With derived from r2SCAN and from AFQMC on cohesion (with the RPA's size correction), we obtain for CuBS2 (I-42d) an E_coh/V (AFQMC) of 0.315 eV/Å³.
With derived from r2SCAN and from AFQMC on cohesion (with the RPA's size correction), we obtain for BeCN₂ (P2₁/c, #14) an E_coh/V (AFQMC) of 0.764 eV/Å³.
Calculations on MgB₂O₄ (C2/c, #15) with derived from r2SCAN and from AFQMC on cohesion (with the RPA's size correction) yield an E_coh/V (AFQMC) of 0.807 eV/Å³.
With derived from r2SCAN and from AFQMC on cohesion (with the RPA's size correction), we obtain for Be₃ZnSe₄ (P4̄3m, #215) an E_coh/V (AFQMC) of 0.202 eV/Å³.
With derived from r2SCAN and from AFQMC on cohesion (with the RPA's size correction), we obtain for MoBeN₂ (R3m, #160) an E_coh/V (AFQMC) of 0.665 eV/Å³.
Calculations on InScO₃ (R3̄, #148) with derived from r2SCAN and from AFQMC on cohesion (with the RPA's size correction) yield an E_coh/V (AFQMC) of 0.475 eV/Å³.
With derived from r2SCAN and from AFQMC on cohesion (with the RPA's size correction), we obtain for orthorhombic BeSiN₂ (Pna2₁, #33) an E_coh/V (AFQMC) of 0.71 eV/Å³.
Calculations on BeO (F4̄3m, #216) with derived from r2SCAN and from AFQMC on cohesion (with the RPA's size correction) yield an E_coh/V (AFQMC) of 0.9 eV/Å³.